Calculated properties

We ran B3LYP-D4/C-PCM on the fourth transition state in the aqueous cleavage of the Ge-N bond of GeF3-NH2 (a cluster model of the oxidised surface of a nitride of Ge) by HF2⁻ (3 further explicit waters, etchant at 1 mol/L, associative path; at this point: Ge-F forms and H transfer) and found that its Ge–N(leaving group) distance is 2.001 Å, its imaginary frequency magnitude is 80 1/cm, its incipient Ge–F bond length is 2.829 Å and its entering group–reaction centre–leaving group angle is 69 deg. We ran B3LYP-D4/C-PCM on TS1 of aqueous Ge-N scission by HF in the surface-oxidised Ge nitride cluster model GeF3-NHGe(OH)3 (3 further explicit waters, etchant at 1 mol/L, associative path; at this point: Ge-O forms and H transfer) and found that its Ge–N(leaving group) distance is 1.776 Å, its imaginary frequency magnitude is 70 1/cm, its incipient Ge–O bond length is 3.210 Å and its entering group–reaction centre–leaving group angle is 80 deg. We ran B3LYP-D4/C-PCM on the second transition state in the aqueous cleavage of the Ge-N bond of Ge(OH)3-NHGeH3 (a cluster model of germanium oxynitride) by H2O2 (keeping its O-O bond) (3 further explicit waters, etchant at 1 mol/L, associative path; at this point: Ge-O forms and 3 H transfers) and found that its Ge–N(leaving group) distance is 2.061 Å, its imaginary frequency magnitude is 701 1/cm, its incipient Ge–O bond length is 2.004 Å and its entering group–reaction centre–leaving group angle is 86 deg.